## Y3Ru2Zn [P4/mmm]
PET-MAD-S 1.6 (machine-learned potential) results
formation energy per atom: -0.42 eV/atom

## Tl5BiSe4 [C2/m]
hybrid DFT (HSE06) results
theoretical energy band gap: 0.56 eV

## YAuBi2 [P4/nmm]
DFT (PBEsol) results
density of states within about 0.2 eV of the Fermi energy: 0.408 states/eV per atom

## NbVC [P3m1], Ge dopant on a C site (next to 6 V), 1 in every 12 substituted
DFT (PBEsol) results
density of states within about 0.4 eV of the Fermi energy: 0.680 states/eV per atom

## AgGeTaO5 [C2/c], Pt dopant on an Ag site, 1 in every 4 substituted
hybrid DFT (HSE06) results
remark: doubtful: it includes the strain energy of another functional's geometry
ΔE_sub: 2.81 eV

## TiNbV4 [F-43m], Zr substituting for Nb, 1 in 4
v2-sregTM results
density of states within about 0.4 eV of the Fermi energy: 1.763 states/eV per atom

## Cu4ZnCdPb2Te8 [Amm2]
PET-OMat-S (machine-learned potential) results
compression modulus: 42 GPa

## CaIn2 (11-20) surface [P63/mmc], film 9.7 angstroms in thickness
DFT (PBEsol) results
density of states within about 0.2 eV of the Fermi energy: 0.598 states/eV per atom